{"compound": "Ba3MnN3", "space_group": "P63/m", "system": "(0001) surface, 13.6 Å film", "method": "BLYP", "density of states within about 0.2 eV of the Fermi level [states/eV per atom]": 0.476, "spin polarisation near the Fermi level [%]": 65.78, "largest spin moment on one atom [μB]": 1.090}
{"compound": "SiO2", "space_group": "C2", "system": "Sb substituting for Si (site 4 of 4), 25% Sb", "method": "LMBJ", "net spin moment of the cell [μB]": 1, "largest spin moment on one atom [μB]": 0.290}
{"compound": "orthorhombic YAlO₃", "space_group": "Pnma, orthorhombic", "system": "Fe atom occupying an Al lattice site, 1 in 8", "method": "r²SCAN+rVV10", "remark": "doubtful: it includes the strain energy of another functional's geometry", "substitution energy [eV]": 4.57}
{"compound": "monoclinic SrTl₂P₂", "space_group": "C2/m, monoclinic", "method": "PBEsol", "volume [Å³/atom]": 27.0}
{"compound": "monoclinic AlGaBi₂S₄", "space_group": "C2/m, monoclinic", "method": "MACE-MPA-0 (machine-learned potential)", "highest zone-centre vibration of the computed cell [cm⁻¹]": 358.4, "energy of mixing from AlBiS2 and GaBiS2 in the C2/c structure [meV/atom]": 0.749}
{"compound": "monoclinic InGa₃Se₃S", "space_group": "Pm, monoclinic", "system": "atomically thin sheet, 1 layer", "method": "HSE06+D3", "remark": "doubtful", "ionization energy [eV]": 6.48}
{"compound": "rhombohedral LiLa₂TaO₆", "space_group": "R3̄, rhombohedral", "method": "r2SCAN", "theoretical band gap [eV]": 4.50}
{"compound": "tetragonal TaCu", "space_group": "P4/nmm, tetragonal", "method": "rVV10", "density of states within about 0.2 eV of the Fermi level [states/eV per atom]": 0.763, "mean Fermi velocity [10⁵ m/s]": 4.520}
{"compound": "trigonal InSiO₃", "space_group": "P3̄1m, trigonal", "method": "r²SCAN+D4", "formation energy [eV/atom]": -2.41}
{"compound": "monoclinic In₃Al₄P₆As", "space_group": "Cm, monoclinic", "method": "r2SCAN", "lattice constant a [Å]": 13.31, "lattice constant b [Å]": 4.018, "lattice constant c [Å]": 12.08}
{"compound": "cubic Ag₄BiSb", "space_group": "F4̄3m, cubic", "method": "HSE06", "remark": "doubtful", "density of states within about 0.4 eV of the Fermi level [states/eV per atom]": 0.361}
{"compound": "Cd9SnSe8", "space_group": "R3m", "system": "far pair", "method": "r²SCAN+D3(BJ)-ATM", "net spin moment of the cell [μB]": 4, "largest spin moment on one atom [μB]": 0.463}
{"compound": "tetragonal AgIn₅", "space_group": "P4/mmm, tetragonal", "system": "Mg atom occupying an In lattice site (site 3 of 3), 1 in 20", "method": "HSE06", "substitution energy [eV]": -0.38}
{"compound": "monoclinic Ni₃Se₄O₁₀Cl₂", "space_group": "C2/m, monoclinic", "system": "neutral O vacancy defect (site 1 of 3), 38-atom cell", "method": "PBEsol", "remark": "not the ground state", "net spin moment of the cell [μB]": 12, "largest spin moment on one atom [μB]": 1.537}
{"compound": "tetragonal Sr₂Pb₂Sb₂O", "space_group": "I4mm, tetragonal", "method": "LDA", "theoretical band gap [eV]": 0.21}
{"compound": "rhombohedral ZrFeNi₃Pd", "space_group": "R3m, rhombohedral", "method": "PET-OMat-S (machine-learned potential)", "elastic Debye temperature [K]": 404.4}
{"compound": "hexagonal Y₃Rh₂NiIn₃", "space_group": "P6̄2m, hexagonal", "system": "(101̄0) surface, 19.3 Å film", "method": "HSE06", "theoretical band gap [eV]": 0.00}
{"compound": "tetragonal NbCo₂Al₃", "space_group": "P4/mmm, tetragonal", "system": "neutral Co vacancy defect, 24-atom cell", "method": "LDA", "density of states within about 0.4 eV of the Fermi level [states/eV per atom]": 0.541}
{"compound": "rhombohedral MgIr₂Zn₆", "space_group": "R3̄m, rhombohedral", "method": "r2SCAN", "lattice constant a [Å]": 7.328, "lattice constant c [Å]": 8.086, "density [g/cm³]": 10.61, "mean distance to the nearest neighbour [Å]": 2.479, "shortest distance between two atoms [Å]": 2.409}
{"compound": "Ga4BP4Sb", "space_group": "R3m", "system": "(11-20) surface, 3.8 Å film", "method": "r²SCAN+D4", "electron affinity [eV]": 3.91}
{"compound": "monoclinic OsSbTe", "space_group": "P2₁/c, monoclinic", "system": "(010) surface, 9.8 Å film", "method": "r2SCAN", "surface energy [J/m2]": 1.12}
{"compound": "orthorhombic Ba₃SrZr₂S₄Te₄", "space_group": "Amm2, orthorhombic", "method": "PET-OMat-S+D3(BJ) (machine-learned potential)", "transverse speed of sound in a polycrystal [km/s]": 2.027, "elastic Debye temperature [K]": 216.1}
{"compound": "monoclinic Zr₂TiGeO₈", "space_group": "C2/m, monoclinic", "system": "neutral O vacancy defect (next to 1 Ge and 2 Zr), 36-atom cell, from the pure elements", "method": "LDA", "remark": "doubtful: it includes the strain energy of another functional's geometry", "formation energy [eV]": 4.39}
{"compound": "orthorhombic Mg₂ZnSi", "space_group": "Amm2, orthorhombic", "system": "(010) surface, 11.7 Å film", "method": "BLYP", "density of states within about 0.2 eV of the Fermi level [states/eV per atom]": 0.356}
{"compound": "monoclinic Mo₃VS₄Te₄", "space_group": "Pm, monoclinic", "system": "I atom occupying a Te lattice site (site 3 of 4), 1 in 8", "method": "BEEF-vdW", "remark": "doubtful: it includes the strain energy of another functional's geometry", "substitution energy [eV]": 0.83}
{"compound": "Ca2Pb4Te2Se3S", "space_group": "Pmmm", "method": "HSE06", "formation energy [eV/atom]": -1.02}
{"compound": "trigonal La₆Co₂Ni", "space_group": "P3̄1m, trigonal", "system": "(101̄0) surface, 11.9 Å film", "method": "PBEsol", "mean distance to the nearest neighbour [Å]": 2.613, "distance between the film's outermost nuclei [Å]": 9.775, "shortest distance between two atoms [Å]": 2.487}
{"compound": "PtB", "space_group": "P-3m1", "system": "(11-20) surface, 9.2 Å film", "method": "LDA", "remark": "doubtful: it includes the strain energy of another functional's geometry", "surface energy [J/m2]": 2.20}
{"compound": "monoclinic TlZnCl₃", "space_group": "C2/m, monoclinic", "method": "r2SCAN", "mean electron effective mass [m_e]": 0.62}
{"compound": "monoclinic Ba₃In₄Ge₂", "space_group": "C2/m, monoclinic", "system": "neutral In self-interstitial, 27-atom cell", "method": "PBEsol", "density of states within about 0.4 eV of the Fermi level [states/eV per atom]": 0.438}
{"compound": "monoclinic La₅Ga₂", "space_group": "C2/c, monoclinic", "system": "(001) surface, 4.3 Å film", "method": "r2SCAN", "remark": "doubtful: it includes the strain energy of another functional's geometry", "surface energy [J/m2]": 0.95}
{"compound": "monoclinic In₄GaAl₃P₈", "space_group": "Pm, monoclinic", "system": "neutral Al vacancy defect (site 1 of 3), 32-atom cell", "method": "r2SCAN", "remark": "doubtful: the moment doesn't fit the electron count, so bands are partly filled on this k-mesh", "net spin moment of the cell [μB]": 1.556, "largest spin moment on one atom [μB]": 0.338}